Computed values

- ScIn2N3 [Immm], neutral vacant scandium site, pure-element reservoirs, 30-atom supercell: vdW-DF-C09 (remark: doubtful: it includes the strain energy of another functional's geometry) formation energy 9.14 eV
- La3RhAl3Ge2 [P31m], neutral Al-on-La antisite, 27-atom cell, from the pure elements: r²SCAN formation energy 2.35 eV